We ran ωB97X-D3(BJ) on gaseous SnCl3(OH)⁺ (doublet, cation of: trichloro(hydroxo)tin) and found that its highest Hirshfeld spin population on one Cl atom is 0.40 and its Hirshfeld spin population on the hydroxo ligand is 0.60.
When the band of the wag of SiH2 bonded to two O (mixed with the Si-O stretch of OH bonded to Si; one mode per cell) at the reacting site after the step O-SiH2I* + H2O → O-SiH2(OH)* + HI (earlier: SiH2I2 binds at O-H and loses I as HI) on hydroxylated α-cristobalite SiO2(101) (single silanols, 4.9 OH/nm²) (1.6 nm² cell) is calculated with GGA-PBEsol (remark: not checked against measurements; the product may have lower forms; rough, from few k-points), the infrared intensity (per cell, summed over both in-plane directions) is 230 km/mol.